Simulation summary

formula & space group & system & method & remark & isotropic ²⁷Al hyperfine coupling a [MHz] & axial ²⁷Al hyperfine coupling b (A∥ = a + 2b) [MHz] \\
\hline
theta-alumina & - & N$_{\mathrm{O}}$, charge +2, spin 1/2, on the O site with 3 Al at a mean 1.83 Å, about C1 symmetry, nucleus: Al with 4 O at 1.72 to 1.85 Å, 2.7 Å from the atom with the most spin & PBEsol on HSE06 geometries & the isotropic part lacks core polarization & -4.03 & 1.00 \\
wurtzite AlN & P63mc & C on Al's site, charge 0, spin 1/2, about Cs symmetry, nucleus: Al with 4 N at 1.87 to 2.03 Å, 3.15 Å from the atom with the most spin & DD-PBE0 on HSE06 geometries & the isotropic part lacks core polarization & 84.8 & 4.73 \\